Computed values

compound, space group, case, theory, remark, result
In1 Ir1 Li2, F-43m, r2SCAN structure, HSE06 + Boltzmann transport with a constant mean free path, not checked against measurements, "transverse orbital magnetoresistance ratio averaged over three axes for field times mean free path of 100 T nm 0.56 %; transverse orbital magnetoresistance ratio averaged over three axes for field times mean free path of 1000 T nm 20 %; orbital Δρ/ρ (B ∥ I, three-axis average, Bℓ = 100 T nm) 0.23 %; orbital Δρ/ρ (B ∥ I, three-axis average, Bℓ = 1000 T nm) 5.5 %"
acid hydrolysis of the Si–C bond in the low-k organosilicate cluster model SiF3-CH3 by aqueous H3O⁺, -, "1 further explicit water, etchant at 1 mol/L, associative path", ωB97M-V/SMD//B3LYP-D4, "this method missed its lab check; with so few waters the separated reactants lie too high, so the etchant seems too reactive", "electronic energy of the pre-reaction complex with respect to the separated reactants -9.7 kJ/mol; adduct-intermediate electronic energy measured from the reactants at infinite separation 20.3 kJ/mol; electronic energy of the second transition state relative to the separated reactants (Si-O forms, Si-C breaks and H transfer) 153.4 kJ/mol"
interstitial H atom in the vicinity of the a-HfO2/a-In3GaZn2O8 interface, -, "1.7 Å into the amorphous HfO2 from interface 1, bonded to 1 O at charge +1, bonded to 1 In + 1 Zn at charge -1, Fermi level at the VBM of amorphous In3GaZn2O8, against H2 molecules", r2SCAN, one site in one model; not checked against measurements, formation energy for a defect charge of +1 -2.03 eV
Al7 In1 N8, Cm, "germanium dopant on an indium site, an ordered alloy", DD-RSH-CAM, this method missed its lab check, most positive stable charge 1 e; lowest value of q among the stable charge states 0.00 e
Pb dissolved interstitially in low-k organosilicate glass (SiCOH) with two CH3 groups for every three Si, -, "charge +1, mean over cells", r2SCAN, the glass is a bond-switching model, "Bader charge on the lead (Pb) atom at the migration transition state 0.84 e; net spin moment at the migration saddle point 1 μ_B; dNN(Pb) at the migration transition state 2.58 Å; E_strain(TS) of the amorphous host, migration 0.56 eV"
the aqueous cleavage of the In-Sb bond of In(OH)2(H2O)-SbH2 (a cluster model of InSb) by H3PO4, -, "3 further explicit waters, etchant at 1 mol/L, a path on which the metal first binds the new group", LC-ωPBE-D3(BJ)/SMD//B3LYP-D4, "this method missed its lab check; the change with temperature is unreliable; the metal has fewer neighbors than in many solids, so may react far more easily than its film; the metal may hold too few waters; ωB97M-V's barriers on metals are below measured ones", log10(k_Eyring/s⁻¹) per bond at 80 °C with 1 mol/L etchant -2.0; log10(k_Eyring/s⁻¹) per bond at 160 °C with 1 mol/L etchant 0.7
clean Ir(111) surface, -, "surface Ir atom (bonded to 9 Ir, and to Cl of the adsorbate; level with the adsorbate-free surface's top heavy atom; one of 5 alike) beside reacted GeCl4 (split into Cl3Ge (on Ir) and Cl (on Ir)), coverage 0.98 per nm²", r2SCAN+rVV10, other products may be lower, shortest Ir-Ir bond distance 2.64 Å; longest Ir–Ir bond length 2.80 Å; Ir(surface)-Cl(adsorbate) bond distance 2.49 Å
Cu self-diffusion along the Σ13 (320)[001] symmetric tilt grain boundary in fcc Cu, -, -, PBEsol, the same calculation in r2SCAN missed its lab check; may depend on the cell's width, "Arrhenius activation energy for diffusion along [2-30], including any point-defect formation term 0.81 eV; activation energy in the easiest direction minus the bulk value -1.34 eV"